With DFT (r2SCAN), we obtain for Ac3GaO6 (P21/c) a ΔHf of -3.11 eV atom⁻¹.
With DFT (r2SCAN), we obtain for SrTeO3 (Pc, monoclinic) (without spin polarization) a ΔHf of -2.01 eV atom⁻¹.